Calculated properties

| formula | theory | energy referenced to the starting point [eV] |
|---|---|---|
| Si: silicon with 1 Na added and 3 Si removed, in charge state −1, structure 7c1f22 | PBEsol | -0.73 |